DFT results

## NiPd2IrGe2 (space group P4/nmm, #129), substitutional indium on the palladium site (9-fold site), dopant: In, 12.5%
PBEsol results
density of states N(E) averaged over approximately EF ± 0.4 eV: 0.357 states/eV per atom

## D019 MoCo3 (space group P63/mmc), Ru substituting for Co, 1 in 18
MACE-MPA-0 (machine-learned potential) results
substitution energy E_sub: 0.29 eV

## fluorite-type CoSi2(111), 18.6 Å thin film
PET-OMat-S (machine-learned potential) results
surface energy per unit area: 1.28 J/m^2

## CoFe (space group P2/c)
r2SCAN results
density of states N(E) averaged over approximately EF ± 0.2 eV: 0.577 states/eV per atom
spin polarization near the Fermi level: -54.56 %
maximum atom-resolved spin moment: 2.788 μB
lab value: Fe0.5Co0.5 (alloy): ordered moment = 2.9 μB (for Fe, neutron diffraction)